Computed values

| Crystal | Method | Remark | Result |
|---|---|---|---|
| *CH$_2$C(C)C(C)CH$_2$O → *CH$_2$C(C)C(C)CHO + *H over Ru(0001) | optB88-vdW//rev-vdW-DF2 | the same calculation in rev-vdW-DF2 missed its lab check | E$_a$ from the adsorbed reactant 1.00 eV |
| the reaction Mo((CH3)3CN)2Cl2* → Mo((CH3)3CN)Cl2* + (CH3)3CN* on Mo(110) | optB88-vdW//rev-vdW-DF2 | the same calculation in rev-vdW-DF2 missed its lab check; the barrier may be far too high, as the path may not begin at the reactant's lowest pose; it probably has a faster way to split; further bonds break past the saddle | E$_a$ from the adsorbed reactant 0.45 eV; apparent activation energy relative to the gas-phase reactant -5.09 eV |